Calculated properties

Q: What does harmonic transition-state theory on RPBE//rev-vdW-DF2 give for the reaction Al(dmap)(CH3)2* → Al(CH3)2* + dmap* on Al-terminated Ni2Al3(10-11) (dmap: 1-dimethylamino-2-propoxide) (remark: the barrier may be too low, as DFT didn't follow the whole path; DFT didn't follow the whole path)?
A: The log10 of the forward rate constant in s⁻¹ at 200 °C is 7.9, the log10 of the forward rate constant in s⁻¹ at 300 °C is 8.7, the log10 of the forward rate constant in s⁻¹ at 400 °C is 9.3, the log10 of the reverse reaction rate per site in s⁻¹ at unit coverages and 300 °C is 5.4 and the log10 of the reactive sticking probability at 300 °C is -7.9.

Q: What does harmonic transition-state theory on rev-vdW-DF2 give for the NH3 + F → NH2 + HF reaction with all species adsorbed on Pt(111) (remark: this method missed its lab check on barriers; a lower minimum lies just before the saddle)?
A: The log10 of the forward rate coefficient in s⁻¹ per surface site at 200 °C, for unit coverages of the reactants is 7.6, the log10 of the forward rate coefficient in s⁻¹ per surface site at 300 °C, for unit coverages of the reactants is 8.5 and the log10 of the forward rate coefficient in s⁻¹ per surface site at 400 °C, for unit coverages of the reactants is 9.1.